Simulation summary

DD-PBE0 on HSE06 geometries gives the Zn interstitial in diamond-cubic germanium (space group Fd-3m, cubic) (at the measured lattice, charge +1, spin 1/2, about Td symmetry, nucleus: Ge with 4 Ge at 2.44 to 2.45 Å, 5.02 Å from the atom with the most spin, mean of 4 alike) (remark: probably depends on the cell's size; the isotropic part lacks core polarization) a ⁷³Ge isotropic HF parameter a of -31.4 MHz and a b(⁷³Ge) (hyperfine tensor with A∥ = a + 2b) of -2.56 MHz.
DFT-HSE06 gives the N-vacancy pair (N_O–V_O) in rutile germanium dioxide (space group P42/mnm, tetragonal) (charge 0, spin 1/2, about C2v symmetry, nucleus: Ge with 6 O at 1.87 to 1.92 Å, 5.33 Å from the atom with the most spin, mean of 4 alike) (remark: this charge is never the stable one; the isotropic part lacks core polarization) a ⁷³Ge isotropic HF parameter a of -10.0 MHz and a b(⁷³Ge) (hyperfine tensor with A∥ = a + 2b) of -0.11 MHz.